With DFT-r2SCAN, we obtain for AgRh(PO4)2 in P-1 a cell volume per atom of 12 A^3/atom. With DFT-r2SCAN, we obtain for B2 Ba1 K1 O6 Y1 in R3m, #160 a mean net atomic charge of K from Bader analysis of 0.84 e, a mean net atomic charge of Ba from Bader analysis of 1.62 e, a mean net atomic charge of Y from Bader analysis of 2.28 e, a mean net atomic charge of B from Bader analysis of 2.40 e and a mean net atomic charge of O from Bader analysis of -1.59 e. With r2SCAN+U, we obtain for F6 Ni1 Zr1 in Fm-3m, #225 a mean net atomic charge of Ni from Bader analysis of 1.57 e, a mean net atomic charge of Zr from Bader analysis of 2.91 e and a mean net atomic charge of F from Bader analysis of -0.75 e. Calculations on Bi2FeTiO6 in C2/c with r2SCAN+U yield an electron density-of-states effective mass of 1.4 m₀, an effective conduction band density of states (300 K) of 4.2e+19 cm^-3, a gap to the next-higher conduction band in the same spin channel of 0.21 eV, a hole eff. mass of 21 m₀, a m*_DOS,h of 16 m₀ and a 300 K effective density of valence-band states N_V of 1.6e+21 cm^-3.